HISS predicts that BaFeH8Mg2 (10-10) (P-3m1, #164) (7.8 Å film) (remark: doubtful: it includes the strain energy of another functional's geometry) has a surface energy per unit area of 0.48 J/m².

r²SCAN gives O2Sn (001) (Fd-3m, #227) (9.0 Å film) a surface energy per unit area of 1.05 J/m².

SCAN+rVV10 gives CaGaIrSn (110) (Cmc21, #36) (11.8 Å film) (remark: doubtful: it includes the strain energy of another functional's geometry) a surface energy per unit area of 1.43 J/m².

r²SCAN gives NaO2Tl (101) (I41/amd, #141) (4.3 Å film) a surface energy per unit area of 0.54 J/m².

r2SCAN+SOC gives BrCl3Cs2Sn (100) (I4mm, #107) (13.7 Å film) (remark: doubtful: it includes the strain energy of another functional's geometry) a surface energy per unit area of 0.11 J/m².

HSE06 predicts that the (11-20) surface of MgYPt4Al2 (R-3m) (10.7 Å film) (remark: doubtful: it includes the strain energy of another functional's geometry) has a surface energy per unit area of 1.46 J/m².

BEEF-vdW gives Co2Ga5La (010) (Immm, #71) (6.8 Å film) (remark: doubtful: it includes the strain energy of another functional's geometry) a surface energy per unit area of 1.18 J/m².

MACE-MPA-0 (machine-learned potential) predicts that Nd2O2S (10-11) (P-3m1, #164) (9.0 Å film) has a surface energy per unit area of 1.27 J/m².

PBEsol gives NiP2Si (11-20) (P3m1, #156) (5.2 Å film) a surface energy per unit area of 1.02 J/m².

HSE12s predicts that CNb2Sb (11-20) (R-3m, #166) (9.8 Å film) (remark: doubtful: it includes the strain energy of another functional's geometry) has a surface energy per unit area of 2.06 J/m².

BLYP predicts that the (11-20) surface of SrZrPI (R3m) (8.1 Å film) (remark: doubtful: it includes the strain energy of another functional's geometry) has a surface energy per unit area of 0.33 J/m².

r²SCAN gives Au12Ge (001) (Im-3, #204) (11.5 Å film) a surface energy per unit area of 0.86 J/m².